Task: estimate the r2SCAN with independent particles and HSE06's gap, at long wavelengths result for LaNb3O14Pb3Ti in #1.
Answer: static birefringence Δn (IPA) 0.109 and independent-particle refractive index in the long-wavelength limit 2.39

Q: What does DFT (PBEsol) give for the (3 3 1) facet of AlO6RhSr2 in #225?
A: The surface energy is 1.5 J/m².

Q: What does DFT (r2SCAN) give for Sc4GaGe3O4 in P3m1?
A: The volume per atom is 15 Å^3/atom.

Task: estimate the DFT (r2SCAN) result for La2O7Ti2 in #4.
Answer: minimum principal strain per unit electric field along the polar axis -7.2 pC/N, k²_max (thickness-shear mode) 5.7 %, maximum e31,f 1.38 C/m² and maximum energy harvesting figure of merit e31,f²/ε 3.5 GPa

Task: estimate the DFT (r2SCAN) result for TaC in R-3m.
Answer: net magnetization 0.0 μB per atom

Q: What does r2SCAN+U give for F6LaLi3 in #11?
A: The E_form is -3.7 eV per atom.

As measured, RuO2 (P42/mnm) has a work function of 4.9 eV.
Q: What does DFT (r2SCAN) give for the (101) surface of RuO2 in P42/mnm?
A: The work function Φ is 5.3 eV.

Q: What does r2SCAN+rVV10 give for Bi4CuIr3Rh4Se8SnTe3 in #146 (temperature: 300)?
A: The κ_L along the highest-κ direction at room temperature (r2SCAN, BTE) is 2.83 W/(m·K), the direction-averaged phonon thermal conductivity of the isotopically pure crystal at room temperature from the Boltzmann transport equation with r2SCAN is 2.45 W/(m·K), the τ_4ph⁻¹/τ_tot⁻¹ for heat-carrying modes (r2SCAN-BTE, T = 300 K) is 16.4 %, the κ-weighted median phonon MFP (r2SCAN, BTE, 300 K) is 67.8 nm, the BTE-calculated LTC along the a axis at room temperature using r2SCAN is 2.24 W/(m·K) and the lattice contribution to the thermal conductivity along b at room temperature (Boltzmann transport, r2SCAN meta-GGA) is 2.24 W/(m·K).

Task: estimate the DFT (r2SCAN) result for LiNaSbTl in #129.
Answer: D_calc 6.06 g/cm³, energy above the convex hull of competing phases 8 meV per atom and cohesive energy (E_coh) 2.28 eV per atom

Task: estimate the G0W0@r2SCAN result for Ge4S5 in I4/m (start: r²SCAN).
Answer: G0W0 quasiparticle lifetime of electrons 2 eV above the Fermi level 14.6 fs, G0W0 electron inelastic mean free path at 2 eV 8.4 nm, quasihole lifetime at 2 eV from one-shot GW 6.6 fs, hot-hole inelastic mean free path λ_h at 2 eV from one-shot GW 2.3 nm and G0W0 electron inelastic mean free path at 5 eV 1.6 nm

Q: What does DFT (PBEsol) give for the (1 0 1) facet of CaIrPSi2 in #107?
A: The surface energy is 1.3 J/m².

Task: estimate the hybrid DFT (HSE06) result for B2MoO6 in #5.
Answer: ε_inf 2.14, lowest Γ-point optical vibrational wavenumber 18 cm⁻¹ and frequency of the highest optical mode at the Γ point (LO–TO splitting included) 1500 cm⁻¹

Q: What does hybrid DFT (HSE06) give for Be2PN3 in Cmc21?
A: The calculated VBM–CBM gap is 6.3 eV.

Q: What does r2SCAN+rVV10 give for Cs2Sb3 in Fmmm?
A: The D_calc is 4.45 g/cm³, the energy above the convex hull of competing phases is 13 meV per atom and the cohesive energy (E_coh) is 2.49 eV per atom.

Task: estimate the hybrid DFT (HSE06) result for CrIrTeO6 in P42nm.
Answer: largest site-resolved magnetic moment 2.43 Bohr magnetons, magnetic polarization J 0.00 T and energy of the lowest non-ferromagnetic order relative to the ferromagnetic state -2 meV per magnetic atom

Q: What does DFT (r2SCAN) give for Li3Zn in #221?
A: The D_calc is 2.16 g/cm³, the cohesive energy (E_coh) is 1.61 eV per atom and the N(E_F) is 0.392 per eV per atom.

Task: estimate the derived from HSE06 and from r2SCAN's bands fitted to HSE06's (with spin-orbit coupling) result for BePo in P63mc (temperature: 300, bands: hse06, carriers: holes, doping: 19).
Answer: calculated E_g (with SOC) 1.52 eV

Q: What does DFT (r2SCAN) give for CrNdOSe2 in #12 (remark: 4f moments left out; the magnetic order is undecided)?
A: The largest site-resolved magnetic moment is 2.93 Bohr magnetons, the magnetic polarization J is 0.00 T and the energy of the lowest non-ferromagnetic order relative to the ferromagnetic state is -4 meV per magnetic atom.

Q: What does Boltzmann equation in r2SCAN+U give for Ag4NiMnAl2O8 in P2/m (temperature: 300)?
A: The mean phonon Γ/ω at room temperature (r2SCAN+U BTE) is 0.87 % and the proportion of κ_lat due to intermode phonon tunnelling at room temperature (Boltzmann transport, r²SCAN+U) is 1.67 %.

Task: estimate the DFT (r2SCAN) result for Na2Ba4Sn7Sb2O24 in P-1.
Answer: net magnetization 0.0 μB per atom

Task: estimate the DFT (r2SCAN) result for GeSc3Se2 in #71.
Answer: shear elastic modulus 57 GPa and Young's modulus 140 GPa

Task: estimate the a learned potential, on a structure that the potential relaxed and DFT didn't result for Li3Mg2Si5 in #123.
Answer: equilibrium volume V_0 from ML force field relaxation only (no DFT relaxation) 15.12 Å^3/atom, ΔE_f with both energy and relaxation from an ML potential instead of DFT -0.004 eV per atom and MLIP energy above competing phases (MLIP-relaxed structure, no DFT relaxation) 180 meV per atom

When AlFe (B2, Pm-3m) is measured, the bulk modulus is 150 GPa.
Q: What does DFT (r2SCAN) give for AlFe in #123?
A: The bulk elastic modulus is 141 GPa.

Task: estimate the DFT (r2SCAN) result for CdO4Sc2 in #63.
Answer: D_calc 5.39 g/cm³, energy above the convex hull of competing phases 64 meV per atom and cohesive energy (E_coh) 5.96 eV per atom

Task: estimate the r2SCAN+D4, with independent particles result for Al4C5Zr2 in #166.
Answer: imaginary part of the film's refractive index at 248 nm 1.44 and film n at 248 nm 2.85

Task: estimate the r2SCANh result for CuTa3O8 in P-62m.
Answer: E_form -2.7 eV per atom

Task: estimate the a photodiode's simulation (drift-diffusion, with HSE06's gap and AMSET on r2SCAN's bands) result for monoclinic HfO2 in P21/c (wavelength: 208, thickness: 1200, diameter: 40, bias: 3, gap: HSE06, bands: semilocal).
Answer: PD bandwidth 4.78 GHz, photodiode quantum efficiency (QE) at 208 nm 95 %, η × f_3dB 4.54 GHz and saturation photocurrent per unit area 1943.9 A/cm²

Task: estimate the DFT (r2SCAN) result for CaMgCoH6 in F-43m.
Answer: net magnetization 0.0 μB per atom

Q: What does a photodiode's simulation (drift-diffusion, with HSE06's gap and AMSET on r2SCAN's bands) give for CsRbSn2O3 in R-3m (wavelength: 580, thickness: 600, diameter: 10, bias: 0.5, gap: HSE06, bands: semilocal)?
A: The PD bandwidth is 15.64 GHz, the photodiode quantum efficiency (QE) at 580 nm is 95 %, the η × f_3dB is 14.81 GHz and the saturation photocurrent per unit area is 2244.2 A/cm².

Q: What does DFT (r2SCAN) give for C5MgSi5 in #156?
A: The volume per atom is 11 Å^3/atom.

Q: What does DFT (r2SCAN) give for the (01-18) facet of B2CIn2Ti4 in #166?
A: The surface energy is 2.1 J/m².

Task: estimate the DFT (r2SCAN) result for Pa2PbC in R-3m.
Answer: bulk elastic modulus 96 GPa